MACE-MPA-0 (machine-learned potential) gives MgS₄Se₂Zn₅ (P3m1, no. 156) ((0001) in-plane biaxial strain of +2%, no out-of-plane cell relaxation) an energy relative to the unstrained structure of 7.458 meV per atom and an average of the two in-plane principal stresses (tension taken as positive) of 2.598 GPa. PBEsol predicts that β-O₂Pb (P4₂/mnm, no. 136) (biaxial ε∥ = -2.4%, (100) plane) has an energy relative to the unstrained structure of 5.972 meV per atom and an average of the two in-plane principal stresses (tension taken as positive) of -2.985 GPa.